Calculated properties

Compound, System, Functional, Remark, Mean bond distance of the stretching bonds [Å]
alpha-cristobalite SiO₂ (101) surface carrying 4.9 × 10¹⁴ single silanols/cm², "band of the Si-O stretch of O bonded to Hf and Si (mixed with the Hf-O stretch of O bonded to Hf and Si; one mode per cell) at the reacting site after the step O-HfCl3* + MeOH → O-HfCl2(OMe)* + HCl (earlier: HfCl4 binds at O-H and loses Cl as HCl), 1.6 nm² surface cell", rev-vdW-DF2, the product may have lower forms, 1.623